[r2SCAN] a-InGaZnO4 (cooling rate 270 K/ps), In atom (bonded to 5 O; 2.57 Å from the defect) at interstitial H (charge -1; as H on metal; nearest metals In at 1.8 Å, In at 1.9 Å, In at 2.6 Å, Zn at 3.2 Å and In at 3.6 Å) (remark: not checked against measurements; a learned potential made the glass; usually not the lowest form at this charge; without the cell's charged background, about 0.2 eV higher per unit of positive charge; with the core hole its sign may differ): initial-state contribution to the In 1s binding energy shift from the average over In atoms in the defect-free film = 0.03 eV, initial-state In 1s core-level binding energy shift relative to the same atom in the defect-free structure = 0.23 eV